Simulation summary

- low-density a-InGaZnO4 model with ρ = 4.75 g·cm⁻³, O atom (neighbours Ga at 1.85 Å (which has 4 O), Zn at 1.90 Å (4 O), Zn at 1.94 Å (4 O); 2.35 Å from the defect) at interstitial H (charge 0; as H on metal; nearest metals Zn at 1.8 Å, Zn at 1.8 Å, In at 2.7 Å, Ga at 2.9 Å and In at 3.1 Å): LAK on r²SCAN geometries (remark: a learned potential made the glass; the structure isn't a minimum in HSE06; this form is never the stable one in HSE06) isotropic ¹⁷O hyperfine constant a_iso -53.3 MHz, principal value of A(¹⁷O) with the smallest magnitude -33.5 MHz, intermediate-magnitude principal value of the ¹⁷O hyperfine tensor -33.9 MHz, ¹⁷O hyperfine principal value (largest in magnitude) -92.5 MHz
- gas-phase dissociative electron attachment e⁻ + FeCpEt(CO) → FeCpEt⁻ + CO: B2GP-PLYP-D3(BJ)//ωB97X-D3(BJ) (remark: not checked against measurements; a ground state's spin is unsure; spin-contaminated; an electronic state is unsure) thermochemical threshold Eth(0 K) 1.64 eV
- adsorbate-free Si(001)-(2×1), reaction Si2H6(g) → Si2H5* + H* (dissociative adsorption; Si2H5 goes to the Ge atom and H to the Si atom) at the two atoms of one dimer (bare Si and bare Ge), lateral cell area of 2.36 nm²: transition-state theory on RPBE//r²SCAN+rVV10 (remark: r2SCAN+rVV10 missed its lab check on barriers) log10 of the rate in s⁻¹ per unoccupied site for gas-phase reactant at 1 Torr crossing the barrier at 400 °C -2.7, log10 of the rate in s⁻¹ per unoccupied site for gas-phase reactant at 1 Torr crossing the barrier at 600 °C -1.8, log10 of the rate in s⁻¹ per unoccupied site for gas-phase reactant at 1 Torr crossing the barrier at 800 °C -1.2, log10 of the rate in s⁻¹ per unoccupied site for gas-phase reactant at 1 Torr crossing the barrier at 1000 °C -0.7
- TiBr4 adsorbed on bare CoSi2(111), ending in a Si-Co-Si trilayer, coverage 0.91 per nm², intact: vdW-DF2 (remark: partly dissociated, with a bond stretched by over 18%; at best metastable, as a reacted form is lower in r2SCAN+rVV10) shortest bond from adsorbate Ti to surface Co 2.50 angstrom
- hcp-Ru STGB (10-13)[1-210] with Al solute, one solute per 0.67 nm² of boundary area: r²SCAN (remark: this method missed its lab check) lowest segregation energy, referenced to a substitutional site in bulk Ru (negative values favour segregation) -0.51 eV
- reaction MoO2(acac)2* → MoO2(CH3C(O)CC(CH3)O)(acac)* + H* on Mo(110) precovered with 9.1 H per nm², 1.75 nm² cell, acac: acetylacetonate: rev-vdW-DF2 (remark: this method missed its lab check on clean surfaces' barriers) reaction barrier measured from the adsorbed reactant 0.56 eV, transition-state energy referenced to the vapor-phase reactant -5.04 eV, change in transition-state energy from the clean surface, with both energies relative to the gas 0.36 eV
- metal-ferroelectric-metal stack of (001)-oriented P4mm PbTiO3 and Pt(001) electrodes at zero bias, 21 cation planes thick, ending in PbO, fcc Pt strained to fit the film, abrupt single-domain model, planes counted from the interface that the polarization points away from: r²SCAN+rVV10 (remark: not checked against measurements) electronic density of states D(EF) in cation layer 1 0.13 per eV per cation, electronic density of states D(EF) in cation layer 2 0.033 per eV per cation, electronic density of states D(EF) in cation layer 3 0.0047 per eV per cation, electronic density of states D(EF) in cation layer 4 0.0012 per eV per cation, electronic density of states D(EF) in cation layer 5 0.00014 per eV per cation, electronic density of states D(EF) in cation layer 6 4.3e-05 per eV per cation
- non-crystalline SiO2 with 4.1 surface OH groups per square nanometer, reaction O-H* + Mo(PhEt)2 → O-Mo(PhEt)(PhEt·H)* (Mo(PhEt)2 = bis(ethylbenzene)molybdenum) at a full inhibitor layer of (dimethylamino)trimethylsilane (bound by SiMe3(NMe2) + H* → SiC3H9* + C2H7N; 2.8 per nm²), slab cell with a surface area of 1.45 nm²: optB88-vdW//r²SCAN+rVV10 (remark: not checked against measurements; a spectator ligand has slipped on or left its metal; an unconfirmed saddle; one patch of a glass that a learned potential made; the slab has a lower form) saddle-point energy relative to the isolated reactants 2.54 eV, energy barrier with respect to the adsorbed state 3.51 eV, ΔE‡ shift of the TS level by the inhibitor (inhibited − uninhibited, best site on each) 3.04 eV